{"formula": "VFeCo₂", "sg": "P4/mmm, no. 123", "xc": "DFT (r2SCAN)", "B0 [GPa]": 192}
{"formula": "Cu₆SbAsS₈", "sg": "P4̄2m, no. 111", "xc": "DFT (r2SCAN)", "B0 [GPa]": 79}
{"formula": "ScTiNb₂C₃N", "sg": "P2₁/m, no. 11", "xc": "DFT (r2SCAN)", "formation enthalpy [eV per atom]": -1.11}
{"formula": "ScNbN2", "sg": "P63/mmc", "case": "neutral N vacancy", "xc": "DFT (r2SCAN)", "M_tot(with vacancy) − M_tot(pristine) [μ_B]": 0.85}
{"formula": "GeC11F24", "sg": "Pc", "case": "no spin", "xc": "rev-vdW-DF2", "atomic volume [Å³ per atom]": 13.8}
{"formula": "HfZrNi₂", "sg": "Pmc2₁, no. 26", "xc": "DFT (r2SCAN)", "calculated density [g/cm3]": 9.86, "energy relative to competing phases [meV per atom]": 14, "cohesive energy (E_coh) [eV per atom]": 5.80, "total density of states (TDOS) at EF [per eV per atom]": 0.59}
{"formula": "CeN₂", "sg": "C2/c, no. 15", "xc": "DFT (r2SCAN)", "calculated density [g/cm3]": 6.93, "energy relative to competing phases [meV per atom]": 31, "cohesive energy (E_coh) [eV per atom]": 5.72}
{"formula": "V3Mo2O12", "sg": "Pbcn", "xc": "DFT (r2SCAN)", "formation enthalpy [eV per atom]": -2.35}
{"formula": "Ga₄GeSb₂Se", "sg": "I4̄2m, no. 121", "xc": "r²SCAN+rVV10", "shear modulus μ [GPa]": 35, "Young's modulus [GPa]": 87}
{"formula": "SrCa₄O₄(O₂)", "sg": "I4/mmm, no. 139", "xc": "DFT (r2SCAN)", "calculated energy gap [eV]": 3.25}
{"formula": "Cs₆Sb₂Se₇", "sg": "P2₁, no. 4", "xc": "HSE06+D3", "formation enthalpy [eV per atom]": -1.07}
{"formula": "(110)-oriented CoNi₂Si₃ surface", "sg": "Cmmm, no. 65", "xc": "DFT (r2SCAN)", "γ_surf [J m-2]": 1.87}
{"formula": "Sr3P4O13", "sg": "P-1", "xc": "hybrid DFT (HSE06)", "calculated energy gap [eV]": 7.26}
{"formula": "TmLu3Al8", "sg": "R3m", "xc": "DFT (r2SCAN)", "remark": "4f moments left out", "total magnetic moment per atom [μ_B/atom]": 0.00}
{"formula": "Y₅CdSi₆Te₁₈", "sg": "P321, no. 150", "xc": "r²SCAN+rVV10", "formation enthalpy [eV per atom]": -0.77}
{"formula": "Mo₃Ga₃Si₂As", "sg": "C2, no. 5", "xc": "hybrid DFT (HSE06)", "calculated energy gap [eV]": 0.00}
{"formula": "GaZrF₇", "sg": "P2₁, no. 4", "xc": "DFT (r2SCAN)", "formation enthalpy [eV per atom]": -3.52}
{"formula": "NbRh3", "sg": "P63/mmc", "case": "(10-11) surface", "xc": "DFT (r2SCAN)", "γ_surf [J m-2]": 2.62}
{"formula": "InSi₁₈As₆", "sg": "P1, no. 1", "xc": "DFT (r2SCAN)", "total magnetic moment per atom [μ_B/atom]": 0.00}
{"formula": "(212)-oriented RaRhAl₄ surface", "sg": "P4/nbm, no. 125", "xc": "DFT (r2SCAN)", "γ_surf [J m-2]": 0.63}
{"formula": "Sr₂CoMnSi₂O₁₀", "sg": "P2₁, no. 4", "xc": "DFT (r2SCAN)", "B0 [GPa]": 97}
{"formula": "RbCuZrS₃", "sg": "Cmcm, no. 63", "xc": "DFT (r2SCAN)", "B0 [GPa]": 44}
{"formula": "(101̄)-oriented NaPb₂BiS₄ surface", "sg": "P2/m, no. 10", "xc": "r²SCAN+rVV10", "γ_surf [J m-2]": 0.34}
{"formula": "KAgSc₂V₄O₁₄", "sg": "P2, no. 3", "xc": "hybrid DFT (HSE06)", "calculated density [g/cm3]": 3.57, "energy relative to competing phases [meV per atom]": 2}